Calculated properties

crystal	space group	system	method	remark	result
MgZn6O7	Imm2, #44	neutral vacant Zn site (Vac_Zn) (site 1 of 3), 28-atom simulation cell	SCAN+rVV10	-	net spin moment of the cell 1.998 μB; largest spin moment on one atom 0.374 μB
Sn3PtS3Se5	P3m1, #156	substitutional Sb impurity at the Sn site (Sb_Sn) (site 2 of 3), on 1 of 9 sublattice sites	r2SCAN+rVV10	-	lattice constant a 3.739 Å; lattice constant c 23.70 Å; mean distance from the doped site to its 6 nearest neighbours 2.697 Å; change in volume per atom 0.423 %
Li2TeI6	-	substitutional Se impurity at the Te site (Se_Te) in a sheet, on 1 of 7 sublattice sites	WC	-	electron affinity 4.50 eV
Bi2FeAlO6	R-3, #148	substitutional Cd impurity at the Fe site (Cd_Fe), on 1 of 4 sublattice sites	HSE06 hybrid DFT	not the ground state	calculated widest gap near the Fermi level 2.568 eV; calculated gap between filled and empty levels 0.072 eV; net spin moment of the cell 16 μB; largest spin moment on one atom 4.197 μB
BeZn3S4	I-42m, #121	-	DFT-LDA	-	calculated band gap 2.50 eV
HgGa4As4S	Cm	neutral As vacancy (site 4 of 4), 30-atom cell, from the pure elements	DFT-LDA	doubtful: it includes the strain energy of another functional's geometry	formation energy 3.47 eV
WIr2Ga	-	(110)-oriented film, ~10 Å thick, outermost Ga replaced by In	r2SCAN meta-GGA	-	density of states within about 0.2 eV of the Fermi level 0.590 states/eV per atom
In4AsSb3	C2/m	(010) surface, 4.2 Å film	r2SCAN meta-GGA	-	work function 4.67 eV
Ba7Al4Ge9	Fmm2, #42	substitutional Sn impurity at the Al site (Sn_Al) (4-fold site), on 1 of 8 sublattice sites	r2SCAN meta-GGA	-	lattice constant a 10.43 Å; lattice constant b 25.86 Å; lattice constant c 8.725 Å; mean distance from the doped site to its 4 nearest neighbours 2.748 Å; change in volume per atom 0.862 %
SnGe4SSe4	R3m, #160	(11-20) facet, 5.9 Å thick layer	r2SCAN meta-GGA	-	surface energy 0.34 J/m2
Ta2WMoCo8	P3m1, #156	-	r2SCAN meta-GGA	-	density of states within about 0.4 eV of the Fermi level 1.125 states/eV per atom; spin polarisation near the Fermi level -26.19 %; largest spin moment on one atom 1.824 μB
Fr2RbLuF6	Fm-3m	(110) surface, 13.6 Å film	r2SCAN+D3(BJ)-ATM	-	calculated smallest direct gap 5.215 eV
Ag5Cu	P4/mmm	neutral Ag vacancy (site 3 of 3), 24-atom cell	r2SCAN meta-GGA	-	mean outward shift of the defect site's first shell of neighbours -0.081 Å; largest shift of a host atom 0.201 Å
NbNi2	-	(001) film, about 11 Å thick (on the ordered crystal's own axes), with V for the outermost Nb	GGA-PBEsol	-	mean distance to the nearest neighbour 2.445 Å; height between the outermost atoms 8.491 Å; distance from a replaced site to the nearest atom of the rest of the film 2.409 Å
In2GaAs2Sb	I-4m2, #119	(100) facet, 10.7 Å thick layer	optB86b-vdW	doubtful: it includes the strain energy of another functional's geometry	surface energy 0.57 J/m2
haradaite (SrVSi2O7)	-	-	vdW-DF2	-	largest spin moment on one atom 0.954 μB